Computed values

[HSEsol] Ba2TaAs3, (100) film, about 13 Å thick (on the ordered crystal's own axes), with P for the outermost As: theoretical bandgap energy = 0.0 eV
[DFT (LDA)] RuRhPtAl3 in Amm2, (010) surface, 8.3 Å film: theoretical bandgap energy = 0.0 eV